Within Meep, on r2SCAN+rVV10, Sr2Rh7P6 (P-421m) is found to have a wire-grid PER at 365 nm of 24.2 dB and a transmittance of the wire-grid polariser at a wavelength of 365 nm of 65 %.